Formula	System	Method	Remark	Result
H interstitial close to the Ge(001)/GeO2 interface	6.3 Å into the Ge from interface 1, bonded to 2 Ge at charge +1, bonded to 1 Ge at charge -1	r2SCAN	one site in one model; its depth differs with its charge; the same calculation in HSE06 missed its lab check	energy of the +1/-1 charge transition level above the valence-band maximum of germanium 0.17 eV
a Ge dangling bond (backed by two Ge and one O) with P in place of the Ge near the interface of Al2O3 on Ge(001)	0.8 Å into the Ge from interface 1, the upper (001) face of Ge against Al2O3	r2SCAN	one site in one model; a metastable level in HSE06; the same calculation in HSE06 missed its lab check	energy of the -1/-2 charge transition level above the valence-band maximum of germanium 0.18 eV